DFT results

According to hybrid DFT (HSE06), S<sub>i</sub> diffusion in c-boron arsenide (path: the lowest for long-range travel, charge 0) (remark: an unconfirmed saddle; not checked against measurements) has a lowest principal value of the migration dipole tensor, P<sub>saddle</sub> − ⟨P<sub>ground</sub>⟩ with the ground state averaged over its orientations (positive when it dilates the lattice) of -13.7 eV, an intermediate principal value of the saddle-point elastic dipole tensor relative to the orientation-averaged ground state (positive = expansive) of 4.5 eV and a highest principal value of the activation elastic dipole tensor (saddle point minus orientation-averaged ground state, positive for expansion) of 16.9 eV.
According to harmonic transition-state theory on RPBE//rev-vdW-DF2, hydrogen loss from adsorbed CH<sub>3</sub>CH(CH<sub>3</sub>)O (CH<sub>3</sub>CH(CH<sub>3</sub>)O* → CH<sub>3</sub>CH(CH<sub>2</sub>)O* + H*) on the Si/Ti-terminated C54-TiSi<sub>2</sub>(131) slab with bulk axes a < b < c has a lg(k<sub>fwd</sub>/s⁻¹) at 200 °C of -4.2, a lg(k<sub>fwd</sub>/s⁻¹) at 300 °C of -1.4, a lg(k<sub>fwd</sub>/s⁻¹) at 400 °C of 0.5 and a log10(k<sub>rev</sub>/s⁻¹) at 300 °C, per site at unit coverages of 3.6.
At the LAK on r²SCAN geometries level, an O atom (bonded to 1 In and 2 Ga; 3.83 Å from the defect) at an O vacancy (charge +2; the missing O was bonded to 1 In and 3 Ga; nearest metals Ga at 2.2 Å, Ga at 2.3 Å, Ga at 2.3 Å, In at 2.7 Å and Ga at 3.0 Å) in amorphous In-Ga-O with In:Ga = 1:1 (remark: such values missed their lab check; a learned potential made the glass; the sign means little, as η is near 1) shows a ¹⁷O quadrupolar coupling constant C_Q of 4.45 MHz.
At the RPBE//r²SCAN+rVV10 level, the ligand transfer F* + Ga(NMe2)3 → NMe2* + GaF(NMe2)2, which hands NMe2 to a top Zn atom (originally bonded to 4 F and 1 O) on fluorinated w-ZnO(10-10) (11.9 F/nm²) (periodic surface cell, 1.34 nm² in area) (remark: not checked against measurements; the surface is metastable, as it has a lower form) shows an initial-state adsorption energy E<sub>ads</sub> (negative values indicate binding) of 0.26 eV and a ΔE (separated reactants → separated products) of -0.44 eV.
According to DFT (LDA), an antiparallel bilayer of CdI<sub>2</sub>-type ZnCl<sub>2</sub> sliding from AbC AcB to AbC BaC stacking (sites labeled bottom to top, uppercase for anions and lowercase for cations) (remark: not checked against measurements; the LDA lacks long-range dispersion) has an interlayer binding energy of 6.95 meV/Å^2.
According to ωB97M-V/SMD//B3LYP-D4, the aqueous cleavage of the Si-N bond of Si(NH2)2(OH)-NHSiH3 (a cluster model of silicon nitride) by HF (2 further explicit waters, etchant at 1 mol/L, associative path) (remark: this method missed its lab check) has an electronic energy of the pre-reaction complex with respect to the separated reactants of -65.7 kJ/mol, a relative electronic energy of TS1 (Si–O bond forming, separated reactants = 0) of -45.3 kJ/mol, an electronic energy of intermediate 1 (adduct) referenced to the infinitely separated reactants of -67.6 kJ/mol, a second-step (H transfer) transition-state electronic energy relative to the reactants at infinite separation of -66.5 kJ/mol, an electronic energy change on forming the second intermediate (an adduct) from the isolated reactants of -77.2 kJ/mol and an electronic energy of TS3 (H transfer) relative to the separated reactants of -76.2 kJ/mol.
At the DFT (r2SCAN) level, the Zn–S complex (Zn<sub>Ga</sub>–S<sub>O</sub>) in beta-gallium oxide (charge +3, on the Ga site with 6 O at 1.94 to 2.08 Å and the O site with 4 Ga at 1.87 to 2.07 Å, atom: S with 2 O at 1.59 Å, 1 Zn at 2.31 Å and 1 Ga at 2.45 Å, part of the defect) shows a ground-state partial charge on sulfur from Bader analysis of 1.25 e.
At the r²SCAN+rVV10 level, one Ne atom in amorphous MgSiO<sub>3</sub> network (lowest-energy interstitial site of one cell, centre 2.51 Å from the nearest pristine host atom, shortest contact with the host Ne···O 2.68 Å, static configuration) (remark: a learned potential made the glass) shows a highest harmonic frequency from the guest-only partial Hessian of 160 1/cm, a guest harm. vib. freq. (2nd highest, glass fixed) of 110 1/cm and an ω<sub>harm</sub> of the guest (3rd highest mode, fixed host) of 60 1/cm.
At the HSE06 ΔSCF on r²SCAN+rVV10 geometries level, a Cl atom (in ClCrO2; bonded to Cr) of the adsorbed product of the step O-H* + CrO2Cl2 → O-CrO2Cl* + HCl on α-cristobalite SiO<sub>2</sub>(101) surface with 4.9 single silanol groups per nm² (surface coverage 0.61 nm⁻²) (remark: its lab check passed, but had no case like this; the product may have lower forms; less sure, as electrons probably drifted into a level that the hole pulls down) shows a Cl 2p3/2 binding energy (referenced to the vacuum level of the adsorbate-free surface, calibrated to one measured line) of 205.94 eV.
At the DFT (PBEsol) level, Zn/Ru(0001) (single adatom, B step, triangular microfacet) (remark: the same calculation in r2SCAN+rVV10 missed its lab check on barriers) shows an upper-terrace surface diffusion activation energy, hop mechanism of 0.105 eV, a diffusion barrier for hopping along the lower step edge of 0.390 eV, an interlayer hopping barrier E<sub>a</sub>, upper step edge → lower terrace of 0.465 eV and an ES barrier for descent by hopping, E<sub>saddle</sub>(step) − E<sub>saddle</sub>(terrace) of 0.455 eV.
According to rev-vdW-DF2, CH3C adsorbed on Al-terminated Ni2Al3(10-11) (remark: this method missed its lab check) has a formation energy relative to CH<sub>4</sub>(g) and H<sub>2</sub>(g) of 0.95 eV.
At the DFT (PBEsol) level, lithium-doped Hf<sub>0.5</sub>Zr<sub>0.5</sub>O<sub>2</sub> in the polar Pca2_1 phase, Li on 6.25% of cation sites with compensating V_O on 4.69% of O sites (zero stress, one Hf<sub>15</sub>Zr<sub>15</sub>Li<sub>2</sub>O<sub>61</sub> SQS supercell, coherent switching path through the t-phase) (remark: the same calculation in r2SCAN+rVV10 missed its lab check; the polar phase is strongly distorted; real films switch at far lower fields) shows an E<sub>c</sub>,int from the path's maximum slope, forward direction of 4.8 MV/cm and an E<sub>c</sub> (intrinsic, max. path slope, backward) of 3.3 MV/cm.
According to PBEsol on r²SCAN geometries, vacancy-mediated migration of Pd in tantalum hemicarbide (P-3m1) (substitutional on the Ta site, paired with V_Ta) (remark: not checked against measurements) has a vacancy–solute binding energy, positive for attraction of 0.75 eV.
At the rev-vdW-DF2 on r²SCAN+rVV10 geometries level, a lone O<sub>2</sub> molecule on free-standing 2D h-BN with a tetravacancy of one N and its three neighbours, the pore rim of 6 atoms each carrying one H (activated complex for permeation) shows a total spin magnetic moment of 2 Bohr magnetons.
At the PBEsol ΔSCF on r²SCAN geometries level, the Hf–Ge complex (Hf<sub>Si</sub>–Ge<sub>Si</sub>) in beta-silicon nitride (charge -2, atom: Ge with 3 N at 1.93 to 2.06 Å, part of the defect) (remark: such values missed their lab check) shows a Ge 2p core-level shift with respect to Ge_Si in the 0 charge state of -2.37 eV.
According to DFT (r2SCAN), a Ga atom (with a share of the trapped electrons; neighbours O at 1.83, 1.90 and 1.91 Å; nearest metal In at 2.64 Å; 1.48 Å from the defect) at an O vacancy (charge 0; the missing O was bonded to 1 In, 1 Ga and 1 Zn; nearest metals Ga at 1.5 Å, In at 1.8 Å, Zn at 2.5 Å, Ga at 3.3 Å and Ga at 3.5 Å) in amorphous oxide with a metal composition of In:Ga:Zn = 1:4:1 (remark: a learned potential made the glass) has a change in s-orbital occupation in the atomic sphere relative to the same atom in the defect-free structure of 0.08.
According to HSE06+D3(BJ), an N monovacancy near the interface of h-BN-capped monolayer WSe<sub>2</sub> (1.9 Å into the h-BN from interface 1) (remark: one site in one model; shallow levels aren't counted; includes a wider rearrangement of the stack) has an energetically favored charge state with E<sub>F</sub> at the top of the valence band of monolayer WSe<sub>2</sub> of 1 e and a thermodynamically stable charge state q at E<sub>F</sub> = E<sub>c</sub> of monolayer WSe<sub>2</sub> of 0.00 e.
At the RPBE//rev-vdW-DF2 level, HCOOH* → HCO* + OH* on CH<sub>2</sub>CHCH<sub>2</sub>/Rh(211) (CH<sub>2</sub>CHCH<sub>2</sub> precoverage = 2.8 nm⁻²) (slab area 1.07 × 10⁻¹⁴ cm² per cell) (remark: the layer rearranges into a higher form than its reference, and a lower one may exist; the reactant is unbound in this method, so this means little) shows a barrier height from the adsorbed reactant to the transition state of 0.80 eV.
At the HSE06 on r²SCAN geometries level, an O atom (bonded to 2 Ga and 1 Zn at 1.87 to 1.99 Å) in amorphous Ga-Zn oxide (Ga:Zn = 1:1) (defect-free, quenched sample 6) (remark: such values missed their lab check; a learned potential made the glass) shows a ¹⁷O quadrupolar coupling constant C_Q of 6.11 MHz.
According to rev-vdW-DF2, SiCl<sub>4</sub>(ads) on NbSi<sub>2</sub>(10-12) (Si-term., 3.3 N(CH<sub>3</sub>)<sub>2</sub>/nm² preadsorbed) (slab area 1.53 × 10⁻¹⁴ cm² per cell) (remark: the search may have missed a lower arrangement of the layer) has a net charge of the adsorbed species by Bader analysis of -0.04 e, a ΔΦ (after minus before adsorption) of 0.08 eV and a maximum harmonic vibrational wavenumber of the adsorbate of 588 1/cm.
At the hybrid DFT (HSE06) level, free-standing 2H-WSe<sub>2</sub> monolayer with an Re interstitial inside the layer (remark: the same atoms are lower as another defect; such sites, shapes and spins missed their lab check) shows a net spin magnetic moment (q = +2) of 1 Bohr magnetons, a d<sub>NN</sub>(Re–Se), q = +2 of 2.48 Å, a net Bader charge of Re in the +2 charge state of 0.46 e, a net spin magnetic moment (q = +1) of 0.0 Bohr magnetons, a d<sub>NN</sub>(Re–Se), q = +1 of 2.47 Å and a net Bader charge of Re in the +1 charge state of 0.46 e.
According to ωB97X-D3(BJ), the gas-phase oxidative addition Mo(EtCp)2 + SiH4 → MoH(EtCp)2(SiH3) has an interatomic distance of the former Si–H bond in the product of 2.36 Å, a Mayer bond order between the formerly bonded Si and H atoms in the product of 0.08, an interatomic distance R(Mo-Si) of the newly created bond in the product of 2.48 Å, a Mo–Si Mayer bond order in the product (new bond) of 0.90, an interatomic distance R(Mo-H) of the newly created bond in the product of 1.68 Å and a Mo–H Mayer bond order in the product (new bond) of 0.76.
At the HSE06 on r²SCAN geometries level, the O atom (of those within 4 Å) whose 1s level changes most at an O vacancy holding two H (charge 0) in amorphous In-Ga-Zn oxide (In:Ga:Zn = 1:2:1) (remark: such values missed their lab check; a learned potential made the glass; some sites include a lasting rearrangement of the glass) shows an absolute value of C_Q(¹⁷O), averaged over 8 sites of 4.20 MHz, a smallest absolute ¹⁷O quadrupole coupling constant C_Q among 8 sites of 2.01 MHz, a ¹⁷O C_Q magnitude (max of 8 sites) of 6.09 MHz and a 1σ variation over 8 sites in the unsigned ¹⁷O NMR quadrupolar coupling C_Q of 1.55 MHz.
At the optB88-vdW//rev-vdW-DF2 level, the reaction Mo(CH2CHCH2)Cp(CO)2* → MoCp(CO)2* + CH2CHCH2* on Mo(110) precovered with 4.6 NH per nm² (slab area 1.75 × 10⁻¹⁴ cm² per cell) (remark: the same calculation in rev-vdW-DF2 missed its lab check on clean surfaces' barriers; the barrier may be too high, as the path starts above the reactants' lowest state; the saddle has no imaginary mode on a rigid slab) shows a barrier height from the adsorbed reactant to the transition state of 0.42 eV and a transition-state energy referenced to the vapour-phase reactant of -4.04 eV.
According to PBEsol at r²SCAN's lattice, the H–H complex (H<sub>i</sub>–H<sub>i</sub>) in indium phosphide (charge 0, D2d symmetry, local vibrational mode: the highest of 3, mainly a stretch of H-H) has a harmonic frequency calculated in the 64-atom host supercell with one k-point of 3865 1/cm.
According to r²SCAN with half a core hole, an O atom (neighbours Ga at 1.85 Å (which has 5 O), Ga at 1.86 Å (5 O), Zn at 1.87 Å (4 O)) in amorphous Ga-Zn oxide (Ga:Zn = 2:1) (defect-free, quenched sample 2, 1 eV broadening, energy scale calibrated to ZnO's measured peak) (remark: not checked against measurements; a learned potential made the glass) has an O K-edge absorption intensity at the top of peak 1 of 3 (as a cross section) of 1.12 Mb, a peak absorption cross section at the oxygen K edge (2nd peak out of 3) of 0.86 Mb and a σ<sub>abs</sub> at the 3rd of 3 O K-edge peaks of 0.51 Mb.
According to DFT (r2SCAN), rutile GeO2 (P42/mnm) with H on 1.04% of the O sites (7.5×10²⁰ cm⁻³) (periodic array of neutral dopants, at the undoped r2SCAN lattice, no spin-orbit coupling) (remark: not checked against measurements) has a folding-corrected band slope dE/dk at the Fermi surface relative to the undoped band's of 0.71, a band-unfolding weight on the Fermi surface of 71 %, a H character of the band at the Fermi surface of 0.5 % and a fraction of the band on the replaced host atom prior to doping, at the Fermi surface of 0.5 %.
According to PBEsol ΔSCF on r²SCAN+rVV10 geometries, a surface Hf atom (bonded to 4 O and 2 F, and to O of the adsorbate; 1.0 Å below the adsorbate-free surface's top heavy atom) beside intact adsorbed HCOOH on fluorinated monoclinic HfO2(001), with 7.6 bridging F per nm² (coverage 0.95 per nm²) (remark: its lab check passed, but had no case like this; one of several forms of this termination; the surface is metastable, as it has a lower form; its calibration, in a metal, may not carry over; less sure for a transition metal in a compound) has a Hf 4f7/2 binding energy (referenced to the vacuum level of the adsorbate-free surface, calibrated to one measured line) of 22.48 eV.
At the RPBE on rescaled r²SCAN geometries level, an extra He atom in amorphous Ti42Si8N50 (in one cell, at the highest saddle of the easiest endless path, with nearby atoms Ti 1.96, N 2.17, N 2.25 Å away, without zero-point energy) (remark: not checked against measurements; a cell of the glass isn't fully settled; the settled glass's own saddles weren't calculated, which makes the barrier unsure; a most stable site has a host atom moved to another place, and a lower one may have been missed; for H in metallic glasses such barriers are mostly above the measured ones; a learned potential made the glass) shows a diffusion activation energy of 1.53 eV.
At the ωB97M-V/C-PCM//B3LYP-D4 level, the aqueous cleavage of the Si-H bond of SiH-H on an edge of a ten-atom cage cut from silicon and capped with H, as on a (100) face (a cluster model of silicon) by F⁻ with NH4⁺ (direct reaction with 1 M pre-associated etchant without forming an adduct, 3 extra explicit solvent waters) (remark: this method missed its lab check; a lower path may exist) shows a largest free energy barrier at 25 °C measured from the reactants or any preceding minimum of 102.0 kJ/mol and a decadic logarithm of the Eyring–Polanyi rate per bond in s⁻¹ at 25 °C with the pre-formed etchant complex at 1 mol dm⁻³ of -5.1.
According to r²SCAN+rVV10//rev-vdW-DF2, the reaction Ti(N(CH3)2)2Cl2* → Ti(N(CH3)2)2Cl* + Cl* on Al-terminated Al3Ti(110) precovered with 8.6 C per nm² (slab area 1.4 × 10⁻¹⁴ cm² per cell) (remark: this method puts whole depositions too far uphill; the surface itself rearranges; the layer rearranges into a lower form than its reference; it may split as it lands; the layer rearranges into a higher form than its reference, and a lower one may exist; an adsorbed state may be short-lived; the layer has a lower arrangement that the search missed; may include a further rebuilding of the surface) has a reaction energy relative to isolated adsorbed species, without coadsorbate interactions of -1.12 eV.
According to rev-vdW-DF2, gaseous Fe(C5Me5)(C4H4N) (C4H4N has SMILES c1cc[n-]c1) (from the crystal with space group P21/c, 4 formula units per primitive cell, an ordered model of a disordered crystal) has a permanent dipole moment of 2.43 D, a lowest vibrational frequency in the harmonic approximation of 24 1/cm, an average Fe–N bond length of 2.032 Å and an average Fe–C bond length of 2.030 Å.